Computed values

With LC-ωPBE-D3(BJ)/SMD//B3LYP-D4, we obtain for hydrolytic cleavage of the germanium–oxygen bond of the GeO2 model compound Ge(OH)2F-OGe(OH)3 by H2O in an aqueous medium (3 further explicit waters, in pure water, associative path) (remark: this method missed its lab check) a Gibbs free energy of association of the separated reactants into the reactant complex at 25 °C of 4.2 kJ mol⁻¹, a ΔG‡(TS1) vs. separated reactants (Ge–O formation, 25 °C) of 20.1 kJ mol⁻¹, a ΔG for forming the first intermediate, an adduct, from the separate reactants at 25 °C of 5.7 kJ mol⁻¹, a ΔG(separated reactants → adduct Int2) at 25 °C of 9.1 kJ mol⁻¹, a Gibbs free energy of TS3 (H transfer) relative to the separated reactants at 25 °C of 8.4 kJ mol⁻¹ and a G(INT3, adduct) − G(separated reactants) at 25 °C of 13.4 kJ mol⁻¹.

Calculations on the second transition state in the aqueous cleavage of the Si-N bond of Si(OH)3-NHSiH3 (a cluster model of silicon nitride) by F⁻ (no further explicit waters, etchant at 1 mol/L, associative path; at this point: Si-N breaks and H transfer) with ωB97M-V/SMD//B3LYP-D4 yield a Si-N Wiberg bond order (bond to the leaving group) of 0.15, a net atomic charge of the silicon centre from intrinsic atomic orbitals of 1.96 e and a net atomic charge of the leaving N from IAO population analysis of -1.25 e.

Calculations on the reaction Ru(dmbd)(CO)3* → Ru(dmbd)(CO)2* + CO* on Ru(0001) precovered with 7.5 H per nm² (1.59 nm² cell, dmbd: 2,3-dimethylbutadiene) with r²SCAN+rVV10//rev-vdW-DF2 (remark: the same calculation in rev-vdW-DF2 missed its lab check on clean surfaces' barriers) yield a transition-state energy relative to the gas-phase reactant of -3.79 eV and a transition-state destabilization relative to the clean surface, both energies referenced to the gas (positive = less stable) of 0.43 eV.

With harmonic transition-state theory on RPBE//rev-vdW-DF2, we obtain for AlFI* → AlI* + F* on Al/Ir-terminated IrAl(110) a 200 °C forward rate constant, log10(k/s⁻¹) of 1.5, a 300 °C forward rate constant, log10(k/s⁻¹) of 3.4, a 400 °C forward rate constant, log10(k/s⁻¹) of 4.7 and a log10 of the reverse reaction rate per site in s⁻¹ at unit coverages and 300 °C of 9.2.

Calculations on the reaction O-H* + Mo(MeCp)(CO)2(NO) → O-Mo(CO)2(NO)* + MeCpH (Mo(MeCp)(CO)2(NO) = dicarbonyl(methylcyclopentadienyl)(nitrosyl)molybdenum) on model SiOCH: methylated a-SiO2, 2.8 Si-CH3 nm⁻², 1.4 OH nm⁻² (1.45 nm² cell, gas at 10 Pa) with transition-state theory on r²SCAN+rVV10 (remark: this method missed its lab check on sticking probabilities; one patch of a glass that a learned potential made; the slab may have a lower form) yield a log10 of the site-normalized net reaction rate in s⁻¹ at 150 °C, with competing channels neglected of -9.3, a log10 of the site-normalized net reaction rate in s⁻¹ at 250 °C, with competing channels neglected of -7.0, a log10 of the site-normalized net reaction rate in s⁻¹ at 350 °C, with competing channels neglected of -5.9 and a log10 of the site-normalized net reaction rate in s⁻¹ at 450 °C, with competing channels neglected of -5.3.

With r²SCAN+rVV10 with HSE06 band edges, we obtain for In on Mo's site in 3R-MoS2 (space group R3m) (remark: this method missed its lab check) a most positive stable charge state of 0.00 e.

With transition-state theory on optB88-vdW//r²SCAN+rVV10, we obtain for isopropoxodimethylaluminium adsorbed on a full inhibitor layer of acetic acid (bound by AcOH + OH* → C2H3O2* + H2O; 5.4 per nm²), less one molecule per cell, on non-crystalline Al2O3 with 7.2 surface OH groups per square nanometer (1.11 nm² cell, gas at 10 Pa) (remark: not checked against measurements; one patch of a glass that a learned potential made; the reference layer relaxed to a lower form; the slab has a lower form; with estimated vibrations) a log₁₀ of the equilibrium fractional surface coverage of the undissociated molecule at 250 °C, reactions excluded of -1.3.

Calculations on interstitial C at the Σ5 (310)[001] symmetric tilt grain boundary in L12 Al3Sc (0.95 solute atoms per nm²) with r2SCAN meta-GGA yield a nearest-neighbor C-Al distance (shortest) of 2.04 Å, a nearest-neighbor C-Sc distance (shortest) of 2.20 Å and a GB expansion along the plane normal, referenced to the clean GB of 0.01 Å.